{"compound": "TiO2", "space_group": "P3121", "method": "SCAN", "remark": "doubtful: it includes the strain energy of another functional's geometry", "ΔE relative to the rutile structure [meV/atom]": 160.7}
{"compound": "VO2", "system": "sheet", "method": "PBE", "net magnetic moment μ [Bohr magnetons per atom]": 0.23}
{"compound": "MoReS4", "space_group": "Pmma", "system": "+3% uniaxial strain along [010]", "method": "PBE+D3(BJ)", "remark": "doubtful", "electronic density of states near the Fermi level (within about 0.4 eV) [states/eV per atom]": 0.460}
{"compound": "wurtzite HgSe", "space_group": "P63mc", "method": "PBE0", "computed band gap [eV]": 0.00, "measured": "HgSe (F-43m): band gap 0.0 eV (zero-gap material)"}
{"compound": "PtPdGe2", "space_group": "Pmc21", "system": "+3% uniaxial strain along [001]", "method": "PBEsol", "longest Pt–neighbour distance in the first coordination sphere [angstrom]": 3.047, "⟨ε⊥⟩ [%]": -1.142}
{"compound": "monoclinic As2 I2 Sn1 Zr1", "space_group": "P2/m", "system": "(100) in-plane biaxial strain of +2%", "method": "LDA", "computed band gap [eV]": 0.00}
{"compound": "rhombohedral Al3 In1 O6", "space_group": "R3", "system": "(0001) in-plane biaxial strain of +2.4%", "method": "PBEsol", "atomic volume [Å3/atom]": 9.8}
{"compound": "MgZnSi2O6", "space_group": "C2/c", "system": "+2.25% shear strain between [100] and [010]", "method": "r2SCAN", "mean NN distance [angstrom]": 1.695, "shortest Zn–neighbor distance in the first coordination shell [angstrom]": 1.936, "longest Zn–neighbour distance in the first coordination sphere [angstrom]": 2.045}